First-principles data

formula	case	method	remark	activation barrier from the separately adsorbed reactants [eV]
the reaction Ir(EtCp)(cod)* + O* → Ir(cod)* + cyclo[C(CH2CH3)(O)CHCHCHCH]* on Ir(211)	cod: 1,5-cyclooctadiene	r2SCAN+rVV10//rev-vdW-DF2	the same calculation in rev-vdW-DF2 missed its lab check; an adsorbate's ring lies on the surface, and has nearly left its metal; the saddle is only one stage's, and another may be higher; the barrier may be far too high, as the path may not begin at the reactant's lowest pose; DFT didn't follow the whole path	2.16
reaction Pt(CH3)3(Cp)* + O* → Pt(CH3)3* + cyclo[CH(O)CHCHCHCH]* on Pt(111)	-	RPBE//rev-vdW-DF2	only an estimate, as no saddle converged	0.59
reaction of adsorbed MoCl5 with adsorbed Al to give adsorbed MoCl4 and adsorbed AlCl on Mo(321) pre-covered with 5.4 Al atoms per nm²	supercell area of 1.11 nm²	rev-vdW-DF2	this method missed its lab check on clean surfaces' barriers; it may split as it lands	0.22
reaction of adsorbed RhCl(PF3)2 with adsorbed Al to give adsorbed Rh(PF3)2 and adsorbed AlCl on Rh(211) pre-covered with 5.6 Al atoms per nm²	supercell area of 1.78 nm²	optB88-vdW//rev-vdW-DF2	the same calculation in rev-vdW-DF2 missed its lab check on clean surfaces' barriers; an adsorbed state may be short-lived; it may split as it lands; the top lies below the separated reactants or products	-0.03
reaction Ru(C6H6)(chd)* + O* → Ru(chd)* + cyclo[CH(O)CHCHCHCHCH]* on Ru(10-11)	chd: 1,3-cyclohexadiene	optB88-vdW//rev-vdW-DF2	the same calculation in rev-vdW-DF2 missed its lab check; only an estimate, as no saddle converged	1.09